Simulation summary

Task: estimate the PBE result for Co$_2$Mn (P-3m1) (+1% axial strain in the [1-100] direction).
Answer: density of states within about 0.2 eV of the Fermi level 1.580 states/eV per atom and mean Fermi velocity 2.797 10⁵ m/s

Q: What does PBE give for α-CrSr$_2$O$_4$?
A: The density of states within about 0.2 eV of the Fermi level is 0.395 states/eV per atom, the spin polarisation near the Fermi level is 98.60 % and the largest spin moment on one atom is 1.581 μB.

Q: What does PBEsol give for rhombohedral antimony (R-3m) (ε$_{biax}$ = +2.25% in the (11-20) plane) (remark: doubtful: the k-mesh, or the interpolation on it, may be too coarse)?
A: The density of states within about 0.2 eV of the Fermi level is 0.081 states/eV per atom.

Task: estimate the PBEsol result for NiMn$_3$O (P4/mmm).
Answer: density of states within about 0.2 eV of the Fermi level 1.173 states/eV per atom, spin polarisation near the Fermi level 33.32 % and largest spin moment on one atom 3.258 μB

Q: What does LDA give for cubic Laves phase Mo$_2$Zr (+1.6% biaxial strain in (001), no Poisson relaxation)?
A: The density of states within about 0.2 eV of the Fermi level is 0.550 states/eV per atom, the energy relative to the unstrained cell is 12.79 meV/atom and the mean in-plane stress, positive in tension is 6.970 GPa.

Q: What does revPBE give for Sn$_2$AlAgLi$_4$ (C2/m)?
A: The density of states within about 0.2 eV of the Fermi level is 0.298 states/eV per atom.

Q: What does PW91 give for BaSrIrO4 (I4mm) (+4.5% shear strain between [110] and [001])?
A: The density of states within about 0.2 eV of the Fermi level is 0.533 states/eV per atom.

Task: estimate the PBE+SOC result for HfWSe2Te2 (P2/m).
Answer: density of states within about 0.2 eV of the Fermi level 0.595 states/eV per atom

Q: What does LDA give for Zn$_2$Cd$_2$S$_3$Te (Pmmm) (keeping the Cd$_2$Sn$_2$S$_3$Te lattice)?
A: The density of states within about 0.2 eV of the Fermi level is 0.215 states/eV per atom.

Task: estimate the LAK result for AlB2-type YB2 (P6/mmm).
Answer: density of states within about 0.2 eV of the Fermi level 0.271 states/eV per atom and mean Fermi velocity 6.616 10⁵ m/s

Q: What does LDA give for Mo$_2$Nb$_3$N$_5$ (C2/m)?
A: The density of states within about 0.2 eV of the Fermi level is 0.497 states/eV per atom.

Task: estimate the PBE result for ordered PtSi$_{0.25}$Ge$_{0.75}$ (Pm) (+1% biaxial strain in (100), no Poisson relaxation).
Answer: density of states within about 0.2 eV of the Fermi level 0.253 states/eV per atom

Q: What does PBE give for L10 FeNi (under 9 GPa pressure)?
A: The density of states within about 0.2 eV of the Fermi level is 0.631 states/eV per atom, the mean Fermi velocity is 4.657 10⁵ m/s, the spin polarisation near the Fermi level is -31.18 % and the largest spin moment on one atom is 2.546 μB.
When Fe0.5Ni0.5 (alloy, Fm-3m) at ambient pressure is measured, the ordered moment is 2.6 μB (for Fe, neutron diffraction and magnetometry).

Task: estimate the PBEsol result for Cu3Au-type Pt$_3$V.
Answer: density of states within about 0.2 eV of the Fermi level 1.067 states/eV per atom, spin polarisation near the Fermi level 74.37 % and largest spin moment on one atom 1.390 μB
Measurements on Pt3V (phase not stated) find an ordered moment of 1 μB (for V, 1.7 K, atomically ordered).

Task: estimate the TPSS result for Al$_2$CuRuNi$_2$ (P-4m2).
Answer: density of states within about 0.2 eV of the Fermi level 0.821 states/eV per atom

Task: estimate the LDA result for PdBa$_2$O$_3$ (Immm) (+3% biaxial strain in (001), no Poisson relaxation).
Answer: density of states within about 0.2 eV of the Fermi level 0.190 states/eV per atom, energy relative to the unstrained cell 22.84 meV/atom and mean in-plane stress, positive in tension 6.691 GPa

Q: What does r2SCAN+rVV10 give for SnHfSe$_2$Te$_2$ (Pm)?
A: The density of states within about 0.2 eV of the Fermi level is 0.180 states/eV per atom.

Q: What does PBE give for AlCoPtNi (Pmmm)?
A: The density of states within about 0.2 eV of the Fermi level is 1.030 states/eV per atom, the mean Fermi velocity is 2.244 10⁵ m/s, the spin polarisation near the Fermi level is -68.83 % and the largest spin moment on one atom is 1.364 μB.

Task: estimate the r2SCAN result for NbScC$_2$ (R-3m) (ε$_{biax}$ = +1% in the (0001) plane).
Answer: density of states within about 0.2 eV of the Fermi level 0.140 states/eV per atom

Q: What does PBE give for CrHfCSi (R3m) (under 6 GPa pressure)?
A: The density of states within about 0.2 eV of the Fermi level is 0.529 states/eV per atom and the mean Fermi velocity is 2.367 10⁵ m/s.

Q: What does PBE give for Pd (Fm-3m)?
A: The density of states within about 0.2 eV of the Fermi level is 2.248 states/eV per atom, the mean Fermi velocity is 2.744 10⁵ m/s, the shear modulus (Hill average) is 42.24 GPa, the Young's modulus (Hill average) is 116.9 GPa, the elastic constant C11 is 198.8 GPa and the elastic constant C12 is 153.1 GPa.
Measurements on it find a shear modulus of 50 GPa, a Young's modulus of 117 GPa (99.5% purity), a C11 of 222.13 GPa (single crystal, 293 K, ultrasonic) and a C12 of 176.04 GPa (single crystal, 300 K).

Task: estimate the optB88-vdW result for rock-salt NbC (Fm-3m).
Answer: density of states within about 0.2 eV of the Fermi level 0.388 states/eV per atom and mean Fermi velocity 7.701 10⁵ m/s

Q: What does PW91 give for Fe$_5$Y (P6/mmm) (ε$_{biax}$ = -1% in the (0001) plane)?
A: The density of states within about 0.2 eV of the Fermi level is 0.861 states/eV per atom, the spin polarisation near the Fermi level is 2.87 % and the largest spin moment on one atom is 1.958 μB.

Q: What does PBEsol give for nickel disilicide (I4/mcm) (ε$_{biax}$ = +0.8% in the (001) plane)?
A: The density of states within about 0.2 eV of the Fermi level is 0.315 states/eV per atom, the energy relative to the unstrained cell is 1.829 meV/atom and the mean in-plane stress, positive in tension is 3.018 GPa.

Q: What does WC give for SnAu$_3$ (Fm-3m)?
A: The density of states within about 0.2 eV of the Fermi level is 0.198 states/eV per atom.

Q: What does r2SCAN give for molybdenum diphosphide (Cmc2$_1$)?
A: The density of states within about 0.2 eV of the Fermi level is 0.159 states/eV per atom.

Q: What does r2SCAN give for SnMgGe$_2$Sb$_4$ (Cm) (uniaxial [010] strain of +3%, laterally clamped)?
A: The density of states within about 0.2 eV of the Fermi level is 0.357 states/eV per atom and the uniaxial stress, positive in tension is 1.680 GPa.

Q: What does PBEsol give for ZrSrC$_2$I$_2$ (Cm) (ε$_{biax}$ = +2.4% in the (001) plane)?
A: The density of states within about 0.2 eV of the Fermi level is 0.331 states/eV per atom.

Q: What does revPBE give for hafnium nitride (P6$_3$/mmc)?
A: The density of states within about 0.2 eV of the Fermi level is 0.371 states/eV per atom.

Task: estimate the PBEsol result for SnInAgMg (F-43m).
Answer: density of states within about 0.2 eV of the Fermi level 0.367 states/eV per atom and mean Fermi velocity 8.837 10⁵ m/s

Q: What does PBE give for CoNiPbS4 (Cm)?
A: The density of states within about 0.2 eV of the Fermi level is 0.542 states/eV per atom.

Q: What does PW91 give for AlFeNAs (P3m1) (remark: not the ground state)?
A: The density of states within about 0.2 eV of the Fermi level is 0.812 states/eV per atom, the mean Fermi velocity is 2.955 10⁵ m/s, the spin polarisation near the Fermi level is -46.99 % and the largest spin moment on one atom is 3.013 μB.